Q: What does r²SCAN+D3(BJ) give for the (101) surface of IrO2 (P42/mnm) (10.3 Å film)?
A: The calculated band-gap energy is 0.00 eV.
Experimentally, bulk IrO2 (rutile, P42/mnm) has a band gap of 0 eV (metallic, no gap).

Q: What does HSE06 hybrid DFT give for a (10-10)-oriented surface of SrNiCu<sub>2</sub>Ga<sub>4</sub> (R-3m) (4.7 Å thick layer)?
A: The calculated band-gap energy is 0.00 eV.